Calculations on SiGe (F-43m) with a substitutional cadmium concentration of 1.5×10²¹ cm⁻³ (6.25% of the germanium sublattice) (ordered alloy, periodic array of neutral dopants, at the undoped r2SCAN lattice, no spin-orbit coupling) with TASK on r2SCAN geometries (remark: the same calculation in HSE06 missed its lab check) yield an optical effective mass m*_opt (undoped host, rigid bands, same hole concentration) of 0.364 m0 and a bare plasma energy for the same number of holes in the rigid bands of the undoped host of 3.33 eV.
Calculations on a C atom (bonded to 2 O) of intact adsorbed CO2 on amorphous Al2O3 with 7.2 F per nm² (coverage 0.90 per nm²) with PBEsol ΔSCF on r2SCAN+rVV10 geometries (remark: its lab check passed, but had no case like this; one small patch, and a learned potential made the glass; the surface is metastable, as it has a lower form; less sure, as electrons probably drifted into a level that the hole pulls down) yield a C 1s core-level binding energy (CLBE, from the surface's pre-adsorption vacuum level, aligned to one measured peak) of 298.03 eV.
With r2SCAN+rVV10, we obtain for lanthanum-doped HfO2 in the polar Pca2_1 phase, La on 6.25% of cation sites with compensating V_O on 1.56% of O sites ((001) film at -1% biaxial strain, one quasi-random Hf30La2O63 cell, uniform polarization reversal through the tetragonal structure) (remark: the tetragonal structure is distorted) a volume per cation site at the transition state of 33.42 Å3 and a calculated E_gap (at the transition state) of 4.64 eV.
Calculations on the Ag interstitial in boron nitride [F-43m] with r2SCAN with HSE06 band edges (remark: a lower state may be missing; not converged with the cell's size; the guest may have taken a host atom's site; such peaks were too low in GaN) yield a luminescence band maximum for radiative capture of a hole by the defect with charge -1 of 2.43 eV.
With ωB97M-V//ωB97X-D3(BJ), we obtain for the gas-phase protolysis SiH(CH3)3 + CH3C(O)OH → SiH(CH3)2(OC(CH3)(O)) + CH4 (remark: this method missed its lab check on activation energies) an activation enthalpy at 298 K relative to the separated reactants on the singlet surface of 152.9 kJ/mol.
Calculations on a Ga atom (bonded to 4 O; 3.23 Å from the defect) at an O vacancy holding one H (charge -1; as H on metal; the missing O was bonded to 2 In and 2 Zn; nearest metals Zn at 1.7 Å, Zn at 1.9 Å, In at 2.4 Å, Zn at 2.5 Å and Ga at 3.2 Å) in amorphous 3:1:1 indium-gallium-zinc oxide with HSE06 on r2SCAN geometries (remark: such values missed their lab check; a learned potential made the glass; it may ionize in a larger cell; metals trap two of the electrons, and in HSE06 such forms are almost never as stable as charge +1; includes a lasting rearrangement of the glass) yield a ⁷¹Ga quadrupole coupling constant (C_Q) of 17.5 MHz.
With r2SCAN with a full core hole, we obtain for an O atom (neighbours Ga at 1.84 Å (which has 4 O), Ga at 1.88 Å (5 O), In at 2.23 Å (6 O)) in amorphous In-Ga oxide (In:Ga = 1:2) (defect-free, quenched sample 4, rearranged to a lower form, 1 eV broadening, energy scale calibrated to ZnO's measured peak) (remark: such values missed their lab check; a learned potential made the glass) an O K-edge XANES onset energy at σ = 0.25 Mb of 532.00 eV, a normalized first moment of the O K-edge XAS spectrum over 528–548 eV of 538.50 eV, a position of the 1st of 4 absorption peaks at the O K edge of 533.8 eV, an O K-edge XAS peak position (peak 2 of 4) of 537.1 eV, an O K-edge photoabsorption peak location (no. 3 of 4) of 538.5 eV and a position of the 4th of 4 absorption peaks at the O K edge of 544.0 eV.
With r2SCAN+rVV10, we obtain for initially bare Rh(100), after adsorbing 13.9 I per nm² (1.15 nm² cell) (remark: a rebuilt layer, which a real surface needn't reach; its electronic state is in doubt; r2SCAN+rVV10's magnetism here may be an artefact; this method missed its lab check on level shifts) a work function Φ of 6.03 eV and a Δφ vs. the unmodified surface of 0.83 eV.
Calculations on an Al atom (in C2H6Al; bonded to 2 C, and to 3 Co of the surface) of the adsorbed product of the step AlHMe2 → AlMe2* + H* on adsorbate-free Co(0001) (coverage 1.19 per nm²) with PBEsol ΔSCF on r2SCAN+rVV10 geometries (remark: not checked against measurements; the product may have lower forms) yield a core-level Al 2p3/2 binding-energy shift (relative to Al bonded to H and 2 C in gaseous AlHMe2, after adding the adsorbate-free surface's work function) of -2.37 eV.
With RPBE ΔSCF on r2SCAN+rVV10 geometries, we obtain for a Cl atom (bonded to 3 Ta of the surface; one of 2 alike) of reacted SiH2Cl2 (split into SiH (on Ta), H (on Ta) and 2 × Cl (on Ta)) on adsorbate-free Ta(110) (coverage 0.81 per nm²) (remark: its lab check passed, but had no case like this; other products may be lower) a BE(Cl 2p3/2) relative to the Fermi edge with single-line experimental calibration of 199.52 eV.
Calculations on the H adatom on the Al-terminated NiAl(100) surface (1.5 H atoms/nm², most stable site) with rev-vdW-DF2 yield a ν_min(H) (lowest of 3 modes, fixed host) of 443 1/cm, a middle of three vibrational eigenfrequencies with only the H atom free to move of 460 1/cm and a ν_max(H) (highest of 3 modes, fixed host) of 1755 1/cm.
With HSE06-D3(BJ)//r2SCAN+rVV10, we obtain for the etch step (*Si)3Si(CH3) + HF(g) → (*Si)2SiF(CH3) + *SiH (HF breaking the Si-Si back bond) on hydrogen-terminated silicon (111) with one Si-H bond per top-layer atom (1.15 nm² cell) (remark: its k-points omit Γ, so the gap may be too wide) a calculated initial thin-slab band gap including surface states of 1.85 eV, an energy of the highest occupied state of the initial slab, referenced to vacuum of -5.12 eV, a lowest unoccupied orbital energy of the initial slab on the absolute vacuum scale of -3.27 eV, a calculated thin-slab energy gap at the reaction saddle point, taking surface states into account of 1.84 eV and a calculated thin-slab band gap including surface states with the products adsorbed of 1.84 eV.
Calculations on a free-standing (10-11) slab, 0.67 nm thick, of titanium [P6_3/mmc] (6 atomic layers, both faces Ti-terminated and cut 0.37 Å above the next layer) with DFT-r2SCAN (remark: magnetic here, unlike the bulk, perhaps spuriously; functionals differ widely on its moments) yield a density of states at the Fermi level of 0.818 states/(eV atom).
With DFT (LDA), we obtain for zinc-doped ZrO2 in the polar Pca2_1 phase, Zn on 3.12% of cation sites with compensating V_O on 1.56% of O sites ((111) film at 0% biaxial strain, one quasi-random Zr31ZnO63 cell, uniform polarization reversal through the tetragonal structure) (remark: the same calculation in r2SCAN+rVV10 missed its lab check; real films switch at far lower fields) an intrinsic Ec from the steepest slope of the path (forward) of 8.2 MV/cm and an intrinsic switching field from the maximum slope of the energy path, backward of 7.4 MV/cm.
With ωB97M-V/C-PCM//B3LYP-D4, we obtain for the aqueous cleavage of the Si-O bond of Si(OH)F2-OH by HF2⁻ with NH4⁺ (3 further explicit waters, etchant at 1 mol/L, its parts already together, associative path) (remark: this method missed its lab check) a reactant-complex free energy at 25 °C, referenced to the free reactants of 8.9 kJ/mol, an activation free energy ΔG‡ from the isolated reactants to TS1 at 25 °C (H transfer with formation of the Si-F bond) of 28.6 kJ/mol, a ΔG of the first intermediate (adduct) vs. separated reactants at 25 °C of -6.1 kJ/mol, a G(INT2, adduct) − G(separated reactants) at 25 °C of 13.1 kJ/mol, a G(TS3, Si-O breaking) − ΣG(isolated reactants) at 25 °C of 26.6 kJ/mol and a ΔG of the product complex vs. separated reactants (25 °C) of -22.2 kJ/mol.
Calculations on an O atom (neighbours In at 2.20 Å (which has 4 O), In at 2.23 Å (6 O), In at 2.32 Å (5 O), In at 2.42 Å (5 O); 2.43 Å from the defect) at an O vacancy holding one H (charge +1; as H on metal; the missing O was bonded to 3 In; nearest metals In at 2.1 Å, In at 2.2 Å, In at 2.3 Å, In at 3.1 Å and In at 3.2 Å) in amorphous form of In2O3 with LAK ΔSCF on r2SCAN geometries (remark: not checked against measurements; a learned potential made the glass; without the cell's charged background, about 0.2 eV higher per unit of positive charge) yield a ΔBE(O 1s) relative to the O mean in the defect-free film of -0.35 eV.